formula, symmetry, system, method, remark, result
L12 Ni3Mn, -, "(311) surface plane, 4.2 Å thick film", vdW-DF, doubtful: it includes the strain energy of another functional's geometry, surface energy per unit area 2.48 J/m^2
Mn3Ta2Hf, -, "(110) surface slab, ~9 Å thick, outermost Mn replaced by Fe", GGA-PBEsol, -, net magnetic moment μ 0.16 Bohr magnetons per atom
MoRh6Sn, P4/mmm, "Bi substituting for Sn, 1 in 4", GGA-PBEsol, -, electronic density of states near the Fermi level (within about 0.4 eV) 0.703 states/eV per atom
Sr3In4Ga2, C2/m, "(010) surface, 7.3 Å film", r2SCAN+SOC, -, computed energy band gap 0.00 eV
trigonal AlAg2Y3, P-3m1, "neutral V_Ag, supercell size: 36 atoms", r²SCAN, -, electronic density of states near the Fermi level (within about 0.4 eV) 0.723 states/eV per atom
monoclinic Hf5C3Sn2, C2/m, "Si_C (site 2 of 2), on 1 of 9 sublattice sites", r²SCAN, -, electronic density of states near the Fermi level (within about 0.4 eV) 0.272 states/eV per atom
monoclinic Fe4B3, C2/c, "(001) surface plane, 7.4 Å thick film", r²SCAN, doubtful: it includes the strain energy of another functional's geometry, surface energy per unit area 3.42 J/m^2
monoclinic PdFe2Nb8Sb4, C2, "Ti_Nb, on 1 of 16 sublattice sites", GGA-PBEsol, -, substitution energy -0.46 eV
orthorhombic CoIr6Ru5, Immm, "(001) surface plane, 5.7 Å thick film", GGA-PBEsol, -, computed energy band gap 0.00 eV
tetragonal ZrHfGe2As2, P4mm, "neutral Hf_Zr, 24-atom supercell, referenced to the pure elements", SevenNet-l3i5 (machine-learned potential), -, formation enthalpy 0.21 eV
trigonal Nb10Si6C, P-31m, "neutral C_i, 34-atom supercell, referenced to the pure elements", GGA-PBEsol, -, formation enthalpy -0.52 eV
BaSr8Ca4, I4/m, "(100) surface, 7.4 Å film", r2SCAN+SOC, -, vacuum work function 2.63 eV